rev-vdW-DF2 gives MgAl2SiO6 (P-3m1) an average electron effective mass of 0.46 m_e.
PET-OMAD-S (machine-learned potential) gives Sc3S2 (R-3m) (-4.5% biaxial strain in the (10-10) plane, other dimensions held) a total energy per atom referenced to zero strain of 54.44 meV per atom and a mean in-plane stress σ∥ (positive = tensile) of -11.43 GPa.
DFT-HSE06 predicts that Zn2SiSe4 (Fd-3m) (on the lattice of Ni2SiSe4) has a calculated band gap of 0.8 eV.
DFT-r2SCAN gives Br6Cs2KV (Fm-3m) ((001)-layered antiferromagnetic order) a density of 3.832 g/cc and an avg. NN distance rNN of 2.895 Å.